Calculations on Ir_6 supported on CH3-passivated Si(111), every top-layer Si atom capped by a single CH3 (lowest-energy structure found, unreacted with the surface) with DFT-PBEsol (remark: the same calculation in r2SCAN+rVV10 missed its lab check; may include a change of the surface itself; an atom lies within the surface; includes the cost of raising sunken adatoms to the surface; a larger cell may hold a lower, longer shape; rests on an intact structure that is metastable against reacting with the surface; a cluster changed between flat and heaped in this method; the flat form isn't level) yield an energy per atom to break the cluster up completely into isolated adatoms on the surface of -1.85 eV.
With G0W0@ωB97X-D3(BJ)//ωB97X-D3(BJ), we obtain for gaseous Si(OMe)(OEt) (name: ethoxo(methoxo)silicon) an ionisation energy of occupied level 1, counted from the highest, degenerate levels grouped of 9.3 eV, an ionisation energy of occupied level 2, counted from the highest, degenerate levels grouped of 10.9 eV, an ionisation energy of occupied level 3, counted from the highest, degenerate levels grouped of 11.5 eV, an ionisation energy of occupied level 4, counted from the highest, degenerate levels grouped of 11.8 eV, an ionisation energy of occupied level 5, counted from the highest, degenerate levels grouped of 12.5 eV and an ionisation energy of occupied level 6, counted from the highest, degenerate levels grouped of 13.5 eV.